Simulation summary

Formula & Space group & Functional & Remark & Result & experiment \\
\hline
ScAlN2 & C2/m & DFT (PBEsol) & - & energy relative to the Cm ordering -17.76 meV per atom & - \\
Nb$_{2}$O$_{5}$ & #10 & LAK & doubtful: it includes the strain energy of another functional's geometry & relative energy vs. the I4/mmm polymorph -141.3 meV per atom & - \\
TiO$_{2}$ & #154 & r2SCANh & - & calculated direct band gap 4.885 eV & TiO2 (anatase, I41/amd): smallest direct gap 3.5 eV \\
Zr2W2C3 & R3m & DFT (PBEsol) & - & volume 12.4 Å³/atom & - \\